Calculations on Sb31Ge28Te26Se15 glass with r2SCAN with HSE06's shift (remark: a learned potential made the glass; this method failed a lab check: Tauc gap, between like materials) yield a computed Tauc bandgap Eg of 0.402 eV. With r2SCAN+rVV10, we obtain for Al0.68Mg0.23B0.09O1.21N0.12 glass (remark: a learned potential made the glass) an electronic dielectric constant of 2.86 and a static relative permittivity of 8.60. With hybrid DFT (HSE06), we obtain for a lanthanum atom occupying an yttrium site (La_Y) in O60Y40 glass (remark: this method failed its lab check; a learned potential made the glass; the carrier often lies away from the defect) a standard deviation of the (+1/0) charge transition level above the VBM across sites of 0.21 eV and a standard deviation of the (0/-1) charge transition level above the VBM across sites of 0.14 eV. Calculations on Al0.54Hf0.46O1.39N0.23 glass with DFT (r2SCAN) (remark: a learned potential made the glass) yield a static relative permittivity of 14.804. Calculations on N14Si86 glass (2.344 g/cc) with r2SCAN+rVV10 (remark: a learned potential made the glass) yield a harmonic cV at 500 K of 0.854 kJ/(kg K) and a harmonic cV at 600 K of 0.882 kJ/(kg K). Calculations on amorphous La30Zr27Ta25Al18 oxide with r2SCAN+rVV10 (remark: a learned potential made the glass) yield a density (d) of 6.078 g/cm^3, a tensile modulus of 96.117 GPa, a ⟨CN_cation⟩ of 6.062, an average distance between bonded atoms of 2.181 Å and a formation energy of -3.477 eV atom⁻¹. Calculations on Si39S36Ge25 glass with DFT (r2SCAN) (remark: a learned potential made the glass) yield a static relative permittivity of 11.956. Calculations on Fe59Cr25B11Si5 glass with DFT (r2SCAN) (remark: a learned potential made the glass; this method failed its lab check) yield a vibrational contribution to the thermal conductivity at room temperature of 0.92 W/m-K. With r2SCAN+rVV10, we obtain for Ga2O3-In2O3 glass (38 mol% In2O3, balance Ga2O3) (remark: a learned potential made the glass) a mass per unit volume of 5.92 g/cm^3. With r2SCAN+rVV10, we obtain for SiO2-TiO2 glass (molar ratio 92:8) (remark: a learned potential made the glass) a harmonic cV at 500 K of 0.952 kJ/(kg K) and a harmonic cV at 600 K of 1.02 kJ/(kg K). Calculations on amorphous Ge16Sb10As6S68 with r2SCAN+rVV10 (remark: a learned potential made the glass; this method failed its lab check; its conductivities tend to be low) yield a kAF (T = 300 K) of 0.171 W/m-K and a thermal diffusivity at room temperature of 0.129 mm²/s. Calculations on amorphous Mg54Al36Si10 oxide with hybrid DFT (HSE06) (remark: a learned potential made the glass) yield a computed electronic band gap taking tail states into account of 4.889 eV. With r2SCAN+rVV10, we obtain for amorphous Si65B29Y6 oxynitride with 38% N (remark: a learned potential made the glass) a density (d) of 2.663 g/cm^3, a tensile modulus of 111.677 GPa, a ⟨CN_cation⟩ of 3.845, an average distance between bonded atoms of 1.688 Å and a formation energy of -2.123 eV atom⁻¹. With r2SCAN+rVV10, we obtain for Se81Ge11Te8 glass (remark: a learned potential made the glass; this method failed its lab check; its conductivities tend to be low) a kAF (T = 300 K) of 0.131 W/m-K and a thermal diffusivity at room temperature of 0.103 mm²/s. With r2SCAN+rVV10, we obtain for Ge44S36Sb20 glass (remark: a learned potential made the glass; this method failed its lab check; its conductivities tend to be low) a kAF (T = 300 K) of 0.210 W/m-K and a thermal diffusivity at room temperature of 0.139 mm²/s. With r2SCAN+rVV10, we obtain for S49Ge30Te21 glass (remark: a learned potential made the glass) a harmonic cV at 500 K of 0.374 kJ/(kg K) and a harmonic cV at 600 K of 0.378 kJ/(kg K).